Formula; Case; Method; Remark; Result
amorphous HfO2 with 6.7 OH per nm²; "reaction [C4H9S]* + GaMe3 → Me* + [C4H9S]GaMe2 (GaMe3 = trimethylgallium) at a full inhibitor layer of butanethiol (bound by BuSH + OH* → C4H9S* + H2O; 3.3 per nm²), less one molecule per cell,, 1.19 nm² cell, gas at 10 Pa"; transition-state theory on ωB97M-V//r2SCAN+rVV10; "not checked against measurements; no saddle was found; one patch of a glass that a learned potential made; the products lie above the transition state; with estimated vibrations"; "log10 of the net rate per site in s⁻¹, ignoring competing reactions (150 °C) -16.6; log10 of the net rate per site in s⁻¹, ignoring competing reactions (250 °C) -12.3; log10 of the net rate per site in s⁻¹, ignoring competing reactions (350 °C) -9.4"
methylated a-SiO2 (SiOCH model) with 2.8 Si-CH3 and 1.4 OH per nm²; reaction Mo(PhEt)2 → Mo(PhEt)* + PhEt (Mo(PhEt)2 = bis(ethylbenzene)molybdenum), at a gas pressure of 10 Pa, in a 1.45 nm² simulation cell; transition-state theory on HSE06-D3(BJ)//r2SCAN+rVV10; "r2SCAN+rVV10 missed its lab check on sticking probabilities; a higher saddle may lie on the way; a lower path may exist; an approximate top, which may be no true saddle; one patch of a glass that a learned potential made; the saddle covers only part of the step; the saddle may be that of another motion; the slab may have a lower form"; "log10 of the net rate per site in s⁻¹, ignoring competing reactions (150 °C) -20.6; log10 of the net rate per site in s⁻¹, ignoring competing reactions (250 °C) -15.9; log10 of the net rate per site in s⁻¹, ignoring competing reactions (350 °C) -12.9; log10 of the net rate per site in s⁻¹, ignoring competing reactions (450 °C) -11.0"
bare TiN(100); "reaction Mo(CO)6 → Mo(CO)5* + CO* at a full inhibitor layer of aniline (bound by aniline → C6H6N* + ½ H2; 4.5 per nm²), 1.78 nm² cell, gas at 10 Pa"; transition-state theory on optB88-vdW//r2SCAN+rVV10; "not checked against measurements; from a constrained structure, not a true saddle; the final products' energy is unknown; the inhibitors move aside, over an unknown barrier; with estimated vibrations"; "log10 of the net rate per site in s⁻¹, ignoring competing reactions (150 °C) -47.7; log10 of the net rate per site in s⁻¹, ignoring competing reactions (250 °C) -39.0; log10 of the net rate per site in s⁻¹, ignoring competing reactions (350 °C) -33.0"
bare W(110) slab; "reaction MoCl5 → MoCl4* + Cl* at a full inhibitor layer of 1-octanethiol (bound by OctSH → C8H17S* + ½ H2; 6.1 per nm²), at a gas pressure of 10 Pa, in a 1.48 nm² simulation cell"; transition-state theory on r2SCAN+rVV10; "not checked against measurements; from a constrained structure, not a true saddle; the adsorbed precursor is ionized, so this holds only at about one per cell; the final products' energy is unknown; the top may be a constrained point on the way into the layer; with estimated vibrations"; "log10 of the net rate per site in s⁻¹, ignoring competing reactions (250 °C) -38.9; log10 of the net rate per site in s⁻¹, ignoring competing reactions (400 °C) -30.5; log10 of the net rate per site in s⁻¹, ignoring competing reactions (550 °C) -25.2"